| compound | symmetry | system | functional | effective mass of electrons [m₀] |
|---|---|---|---|---|
| Ga4 Sb4 Te1 Zn1 | R3m | carriers: electrons | HSE06 with spin-orbit coupling where it matters, over all directions | 0.12 |
| Al1 C1 O1 Sc1 | P6_3mc | - | r2SCAN, without spin-orbit coupling, over all directions | 0.65 |